Computed values

formula; symmetry; functional; result
Sc3RhPt3; R-3; r²SCAN; "mean Bader charge on scandium atoms 1.67 e; mean Bader charge on rhodium atoms -0.91 e; mean Bader charge on platinum atoms -1.36 e"
monoclinic UNaSiO5; C2/c, no. 15; r2SCAN+U; "mean Bader charge on sodium atoms 0.90 e; mean Bader charge on uranium atoms 2.94 e; mean Bader charge on silicon atoms 3.31 e; mean Bader charge on oxygen atoms -1.43 e"
tetragonal AgPt4Ca2Ge3; P-4m2, no. 115; r²SCAN; "mean Bader charge on calcium atoms 1.47 e; mean Bader charge on platinum atoms -0.98 e; mean Bader charge on silver atoms -0.02 e; mean Bader charge on germanium atoms 0.33 e"
orthorhombic Ga2Na2GeS6; Fdd2, no. 43; r²SCAN; "mean Bader charge on sodium atoms 0.88 e; mean Bader charge on gallium atoms 1.32 e; mean Bader charge on germanium atoms 1.46 e; mean Bader charge on sulfur atoms -0.97 e"
orthorhombic CuAgLi2Br4; Pmn2_1, no. 31; r2SCAN+rVV10; "mean Bader charge on lithium atoms 0.89 e; mean Bader charge on silver atoms 0.48 e; mean Bader charge on copper atoms 0.54 e; mean Bader charge on bromine atoms -0.70 e"
tetragonal Bi2Hf; I4/mcm, no. 140; r2SCAN+rVV10; "mean Bader charge on hafnium atoms 1.15 e; mean Bader charge on bismuth atoms -0.57 e"
monoclinic Tc3Se4I; P2_1/c, no. 14; r2SCAN+rVV10; "mean Bader charge on technetium atoms 0.67 e; mean Bader charge on selenium atoms -0.43 e; mean Bader charge on iodine atoms -0.30 e"
UReC2; Pnma; r²SCAN; "mean Bader charge on uranium atoms 1.89 e; mean Bader charge on rhenium atoms 1.02 e; mean Bader charge on carbon atoms -1.45 e"